Computed values

| Crystal | Space group | Theory | Result |
|---|---|---|---|
| Ga2VBr8 | C2/m | r2SCAN+U+rVV10 | closest Ga–Br contact distance 2.29 Å; closest V–Br contact distance 2.65 Å |
| CoGe2Pr3 | Pnma | r²SCAN | closest Co–Ge contact distance 2.50 Å; closest Pr–Co contact distance 2.93 Å; closest Pr–Ge contact distance 3.06 Å |
| As4Ni2Pd2TiZr2 | Pm | r²SCAN | closest Ni–As contact distance 2.34 Å; closest Pd–As contact distance 2.52 Å; closest Ti–As contact distance 2.66 Å; closest Zr–As contact distance 2.67 Å |
| Cm3Os2O10 | P-1 | r²SCAN | closest Os–O contact distance 1.88 Å; closest curium–oxygen separation 2.33 Å |